Simulation summary

At the DFT-PBE level, Cs3Pr2Te5 (Pmm2) (remark: 4f moments left out) shows a total magnetic moment per atom of 0.00 μ_B/atom.
At the DFT (r2SCAN) level, NaBiCo₂O₆ (R3) shows a ΔE_f of -1.25 eV/atom.
According to DFT (r2SCAN), Lu2TeO6 (P212121) has a calculated E_g of 3.93 eV.
At the r2SCAN+U+rVV10 level, K2LiFeCl6 (P21/c) shows a volume per atom of 23.4 Å3/atom.